We ran B3LYP-D4/C-PCM with 12 explicit outer waters on [Pt(C$_2$HO$_4$)(H$_2$O)$_3$]⁺(aq) (square planar, singlet, ligand bound by 1 carboxyl O, protonated at carboxyl O; ligand, in any protonation state: oxalate) and found that its mean bond length from Pt to the ligand's carboxyl O is 2.017 Å, its mean bond length from Pt to water is 2.039 Å, its number of hydrogen bonds donated to the outer waters is 5 and its number of hydrogen bonds accepted from the outer waters is 3.